DFT results

Within LDA, Cl substituting for O (ClO) in Sr₂CoO₂Br₂ (I4/mmm) (1 in 10) (remark: doubtful: it includes the strain energy of another functional's geometry) is found to have a substitution energy of 2.57 eV.